formula & case & functional & remark & result \\
\hline
slab model of the orthorhombic Pbcn Hf0.5Zr0.5O2 (111) surface (free-standing, 4 cation layers) & indexed on a 4.9 × 5.7 × 5.2 Å cell, Hf and Zr in alternate planes, bare & one-shot HSE06 on r2SCAN+rVV10 orbitals and geometries & not checked against measurements; it may have no barrier to the lower form; only metastable; the k-mesh can miss a band edge & E_vac − E_CBM(bulk) at the surface with the higher vacuum level 2.14 eV; χ (bulk CBM, lower-E_vac side) 2.02 eV \\
isolated slab with 4 metal-atom layers built from bulk ferroelectric Pca21 ZrO2 in the (111) orientation & polar axis c, 1×2 cell, with 1 × (O²⁻ added on the positive face and O²⁻ taken off on the negative face) per 92 Å² cell & one-shot HSE06 on r2SCAN+rVV10 orbitals and geometries & not checked against measurements; the k-mesh can miss a band edge & electron affinity from the bulk CBM at the positive polar surface 2.51 eV; electron affinity (EA) based on the bulk conduction band edge, on the face with negative polarisation charge 2.27 eV \\
vacuum-separated HfO2 (100) slab containing 6 cation planes and constructed from the antipolar orthorhombic structure (space group Pbca) & indexed on a 10.0 × 5.2 × 5.0 Å cell, with 2 NH3 taken up on each face per 26 Å² cell & one-shot HSE06 on r2SCAN+rVV10 orbitals and geometries & not checked against measurements; the lowest empty level may be a vacuum state; sensitive to the arrangement of H; the k-mesh can miss a band edge & electron affinity E_vac − E_C (avg. of both sides) 0.62 eV; calculated E_gap (counting any surface states) 4.91 eV \\